First-principles data

Formula; Space group; Method; ΔEf [eV/atom]
Be2PoTe; I-42d; HSE06; -0.34
ZnAgSb; P-43m; r2SCAN; 0.04